DFT results

Rb3CaCe3S8 [R-3m] by r²SCAN+rVV10 => nearest neighbours (Ce–S) 2.75 Å, nearest neighbours (Ca–S) 2.84 Å, nearest neighbours (Rb–S) 3.32 Å
Ba2Ce2O5 [C2/m] by r²SCAN+U => nearest neighbours (Ce–O) 2.35 Å, nearest neighbours (Ba–O) 2.66 Å
CsMo4O4(P3O10)(P2O7)2 [P-1] by r²SCAN+U => nearest neighbours (P–O) 1.49 Å, nearest neighbours (Mo–O) 1.65 Å, nearest neighbours (Cs–O) 3.07 Å
Mg2Rh2Ge [Immm] by r2SCAN meta-GGA => nearest neighbours (Rh–Ge) 2.38 Å, nearest neighbours (Mg–Rh) 2.80 Å
C5H11ClN4O [P21] by r²SCAN+rVV10 => nearest neighbours (H–O) 0.98 Å, nearest neighbours (H–N) 1.04 Å, nearest neighbours (C–H) 1.09 Å, nearest neighbours (N–N) 1.13 Å, nearest neighbours (H–Cl) 2.11 Å
CoNi3 [P4/mmm] by r2SCAN meta-GGA => nearest neighbours (Co–Co) 2.45 Å, nearest neighbours (Ni–Ni) 2.45 Å
Sc2Ti3Ga4 [P2_1/c] by r2SCAN meta-GGA => nearest neighbours (Ga–Ga) 2.50 Å, nearest neighbours (Ti–Ga) 2.59 Å, nearest neighbours (Sc–Ga) 2.78 Å
FePd12Pt3 [P4/mmm] by r2SCAN meta-GGA => nearest neighbours (Fe–Pd) 2.70 Å, nearest neighbours (Pd–Pd) 2.70 Å, nearest neighbours (Pd–Pt) 2.76 Å
NaSnClF2 [P2_1/m] by r2SCAN meta-GGA => nearest neighbours (Sn–F) 2.07 Å, nearest neighbours (Na–F) 2.30 Å, nearest neighbours (Na–Cl) 2.76 Å
SrNi2TeO6 [R3] by r²SCAN+U => nearest neighbours (Te–O) 1.93 Å, nearest neighbours (Ni–O) 2.03 Å, nearest neighbours (Sr–O) 2.38 Å
K3Pr3US8 [R-3m] by r²SCAN+rVV10 => nearest neighbours (U–S) 2.73 Å, nearest neighbours (Pr–S) 2.87 Å, nearest neighbours (K–S) 3.20 Å
BaSrAs [P2_1/m] by r²SCAN+rVV10 => nearest neighbours (Sr–As) 3.09 Å, nearest neighbours (Ba–As) 3.21 Å
NpPu2N3 [Immm] by r2SCAN meta-GGA => nearest neighbours (Np–N) 2.43 Å, nearest neighbours (Pu–N) 2.48 Å
Ca5V3O12Cl [P6_3/m] by r2SCAN meta-GGA => nearest neighbours (V–O) 1.69 Å, nearest neighbours (Ca–O) 2.33 Å, nearest neighbours (Ca–Cl) 3.07 Å
La4Ti3O12 [P-1] by r2SCAN meta-GGA => nearest neighbours (Ti–O) 1.86 Å, nearest neighbours (La–O) 2.33 Å
La2Ni3ZnSb4 [P-4m2] by r2SCAN meta-GGA => nearest neighbours (Ni–Sb) 2.51 Å, nearest neighbours (Zn–Sb) 2.66 Å, nearest neighbours (La–Ni) 3.38 Å
SrMg2ZnSn [I4mm] by r2SCAN meta-GGA => nearest neighbours (Zn–Sn) 2.66 Å, nearest neighbours (Mg–Zn) 2.83 Å, nearest neighbours (Sr–Sn) 3.49 Å
Ba2NiP3 [P2_1/c] by r2SCAN meta-GGA => nearest neighbours (P–P) 2.17 Å, nearest neighbours (Ni–P) 2.18 Å, nearest neighbours (Ba–P) 3.23 Å
Ag2Zn3Al2 [C2/m] by r2SCAN meta-GGA => nearest neighbours (Zn–Zn) 2.65 Å, nearest neighbours (Ag–Al) 2.67 Å
La3CuN [Pnma] by r2SCAN meta-GGA => nearest neighbours (La–N) 2.56 Å, nearest neighbours (La–Cu) 2.96 Å
Nb6WIr [Amm2] by r2SCAN meta-GGA => nearest neighbours (Nb–W) 2.79 Å, nearest neighbours (Nb–Ir) 2.80 Å, nearest neighbours (Nb–Nb) 2.80 Å
Ba3GaPu2O9 [P3] by r²SCAN+U => nearest neighbours (Ga–O) 1.98 Å, nearest neighbours (Pu–O) 2.13 Å, nearest neighbours (Ba–O) 2.93 Å
C6H6O2S [P2_1/c] by r²SCAN+rVV10 => nearest neighbours (H–O) 0.99 Å, nearest neighbours (C–H) 1.08 Å, nearest neighbours (C–O) 1.34 Å, nearest neighbours (C–C) 1.35 Å, nearest neighbours (C–S) 1.68 Å
Ce3Ir2Cu2Si4 [Immm] by r2SCAN meta-GGA => nearest neighbours (Cu–Si) 2.35 Å, nearest neighbours (Ir–Si) 2.42 Å, nearest neighbours (Ce–Cu) 3.13 Å, nearest neighbours (Ce–Si) 3.13 Å
MoFeIr6 [P4/mmm] by r2SCAN meta-GGA => nearest neighbours (Ir–Ir) 2.70 Å, nearest neighbours (Mo–Ir) 2.70 Å, nearest neighbours (Fe–Ir) 2.71 Å
Y3BiO6 [Cmc2_1] by r2SCAN meta-GGA => nearest neighbours (Bi–O) 2.15 Å, nearest neighbours (Y–O) 2.23 Å
Y2Pd3In5 [Cmc2_1] by r2SCAN meta-GGA => nearest neighbours (Pd–In) 2.72 Å, nearest neighbours (Y–Pd) 2.90 Å
Fe2Pd3Pt3 [Pmmm] by r2SCAN meta-GGA => nearest neighbours (Pd–Pd) 2.72 Å, nearest neighbours (Fe–Pt) 2.73 Å, nearest neighbours (Pd–Pt) 2.73 Å
K3NpMo2O10 [P-1] by r²SCAN+U => nearest neighbours (Mo–O) 1.74 Å, nearest neighbours (Np–O) 1.84 Å, nearest neighbours (K–O) 2.63 Å
TiTa6Nb2 [P-3m1] by r2SCAN meta-GGA => nearest neighbours (Ta–Ta) 2.81 Å, nearest neighbours (Nb–Nb) 2.83 Å, nearest neighbours (Ti–Ta) 2.84 Å
Li2MnCr3O8 [C2/m] by r²SCAN+U => nearest neighbours (Mn–O) 1.91 Å, nearest neighbours (Cr–O) 1.92 Å, nearest neighbours (Li–O) 1.94 Å
BaCo2(AsO4)2 [R-3] by r²SCAN+U => nearest neighbours (As–O) 1.66 Å, nearest neighbours (Co–O) 2.08 Å, nearest neighbours (Ba–O) 2.94 Å